Calculated properties

## Hf2SnO6 (space group P21/c), gap: HSE06
MPB, on r2SCAN with the gap of HSE06 results
min. wavelength for anomalous dispersion (negative β_2) in a waveguide: 545 nm

## gamma-LaB3O6
MPB, on r2SCAN with the gap of HSE06 results
min. wavelength for anomalous dispersion (negative β_2) in a waveguide: 485 nm

## BeSi3B21As3 (space group P1)
MPB, on r2SCAN+rVV10 with the gap of HSE06 results
remark: the shortest wavelength that was tried
min. wavelength for anomalous dispersion (negative β_2) in a waveguide: 608 nm

## zircon-type HfSiO4
MPB, on r2SCAN with the gap of HSE06 results
min. wavelength for anomalous dispersion (negative β_2) in a waveguide: 505 nm

## ZrTh2S6 (space group P-62m)
MPB, on r2SCAN+rVV10 with the gap of HSE06 results
min. wavelength for anomalous dispersion (negative β_2) in a waveguide: 2205 nm

## Sn2Ga4Be2SiO14 (space group P21)
MPB, on r2SCAN with the gap of HSE06 results
min. wavelength for anomalous dispersion (negative β_2) in a waveguide: 576 nm

## Be7Mg3LiBN8 (space group P3m1)
MPB, on r2SCAN with the gap of HSE06 results
min. wavelength for anomalous dispersion (negative β_2) in a waveguide: 505 nm

## AlBe8Mg2LiN8 (space group C2/m)
MPB, on r2SCAN with the gap of HSE06 results
min. wavelength for anomalous dispersion (negative β_2) in a waveguide: 497 nm

## ordered AlAs0.2P0.8 (space group Cmc21)
MPB, on r2SCAN+rVV10 with the gap of HSE06 results
min. wavelength for anomalous dispersion (negative β_2) in a waveguide: 633 nm

## In2BeS4 (space group Pnma)
MPB, on r2SCAN with the gap of HSE06 results
min. wavelength for anomalous dispersion (negative β_2) in a waveguide: 777 nm

## Al2MgTe4 (space group I-4)
MPB, on r2SCAN+rVV10 with the gap of HSE06 results
min. wavelength for anomalous dispersion (negative β_2) in a waveguide: 752 nm

## ordered Mg0.125Cd0.875Te (space group F-43m)
MPB, on r2SCAN+rVV10 with the gap of HSE06 results
min. wavelength for anomalous dispersion (negative β_2) in a waveguide: 981 nm

## B8AsP (space group R3m)
MPB, on r2SCAN+rVV10 with the gap of HSE06 results
remark: the shortest wavelength that was tried
min. wavelength for anomalous dispersion (negative β_2) in a waveguide: 634 nm

## NaGeB6 (space group Cmcm)
MPB, on r2SCAN with the gap of HSE06 results
min. wavelength for anomalous dispersion (negative β_2) in a waveguide: 573 nm

## ThTiO4 (space group I41/a)
MPB, on r2SCAN with the gap of HSE06 results
min. wavelength for anomalous dispersion (negative β_2) in a waveguide: 573 nm

## NbBO4 (space group I41/a)
MPB, on r2SCAN with the gap of HSE06 results
min. wavelength for anomalous dispersion (negative β_2) in a waveguide: 614 nm

## GaAl3O6 (space group R3)
MPB, on r2SCAN with the gap of HSE06 results
min. wavelength for anomalous dispersion (negative β_2) in a waveguide: 505 nm

## 2H-SnS2 (space group P-3m1)
MPB, on r2SCAN with the gap of HSE06 results
min. wavelength for anomalous dispersion (negative β_2) in a waveguide: 662 nm

## LiAlP2S6 (space group R3)
MPB, on r2SCAN with the gap of HSE06 results
min. wavelength for anomalous dispersion (negative β_2) in a waveguide: 601 nm

## LiSiS (space group R-3m)
r2SCAN+D4 with the gap of HSE06 results
min. wavelength for anomalous dispersion (negative β_2) in a waveguide: 1102 nm

## Ag3PS4 (space group Pmn21)
MPB, on r2SCAN with the gap of HSE06 results
min. wavelength for anomalous dispersion (negative β_2) in a waveguide: 730 nm

## ZrLu2S5 (space group C2/c)
MPB, on r2SCAN+rVV10 with the gap of HSE06 results
min. wavelength for anomalous dispersion (negative β_2) in a waveguide: 809 nm

## ordered Cd0.5Zn0.5S (space group R3m)
MPB, on r2SCAN with the gap of HSE06 results
min. wavelength for anomalous dispersion (negative β_2) in a waveguide: 765 nm

## orthorhombic SnSrO3 (space group Pnma)
MPB, on r2SCAN with the gap of HSE06 results
min. wavelength for anomalous dispersion (negative β_2) in a waveguide: 657 nm